First-principles data

With PBEsol ΔSCF on r2SCAN+rVV10 geometries, we obtain for a C atom (in C7H9MgO3; bonded to 2 H and 2 C) of the adsorbed product of the step O-Mg(EtCp)* + O3 → O-Mg(EtCpO3)* (earlier: Mg(EtCp)2 binds at O-H and loses EtCp as EtCpH) on α-cristobalite SiO2(101) with 4.9 single silanols per nm² (coverage 0.61 per nm²) (remark: not checked against measurements; the product may have lower forms) a core-level C 1s binding-energy shift (relative to C bonded to 2 H and 2 C in gaseous Mg(EtCp)2) of -0.80 eV.